With r²SCAN, we obtain for In2NbO3 in No. 3 a computed VBM–CBM gap of 0.00 eV.
Calculations on Sr3Ca3Ti2Ge4O18 in No. 1 with r²SCAN yield a net magnetization of 0.00 Bohr magnetons per atom.
With r²SCAN, we obtain for Au4MoO4 in No. 29 a volumetric mass density of 11.84 g cm⁻³, an energy above the convex hull of competing phases of 37 meV atom⁻¹, a cohesive energy of 4.32 eV atom⁻¹ and a density of states at the Fermi level of 0.22 per eV per atom.
With r2SCAN+rVV10, we obtain for SnMoN2 in No. 31 a volumetric mass density of 7.20 g cm⁻³, a cohesive energy of 5.05 eV atom⁻¹ and a density of states at the Fermi level of 0.149 per eV per atom.